With DD-RSH-CAM, we obtain for potassium replacing yttrium in YAG (Y$_3$Al$_5$O$_{12}$) a closest potassium–oxygen distance, charge state +1 of 2.45 Å, a K displacement from the ideal lattice site, charge state +1 of 0.08 Å, a closest potassium–oxygen distance, charge state 0 of 2.46 Å, a K displacement from the ideal lattice site, charge state 0 of 0.00 Å, a closest potassium–oxygen distance, charge state -1 of 2.48 Å and a K displacement from the ideal lattice site, charge state -1 of 0.01 Å.

With DD-RSH-CAM, we obtain for potassium replacing barium in rhombohedral BaTiO$_3$ a closest potassium–oxygen distance, charge state +1 of 2.55 Å, a K displacement from the ideal lattice site, charge state +1 of 0.10 Å, a closest potassium–oxygen distance, charge state -1 of 2.78 Å and a K displacement from the ideal lattice site, charge state -1 of 0.03 Å.